Computed values

Formula & Space group & Theory & Result \\
\hline
AuNpN & P4/nmm & r²SCAN & Fermi-level density of states 0.43 per eV per atom \\
Rb2LiBS3 & C2 & r²SCAN+rVV10 & average QTAIM charge of Rb 0.82 e; average QTAIM charge of Li 0.88 e; average QTAIM charge of B 1.72 e; average QTAIM charge of S -1.41 e \\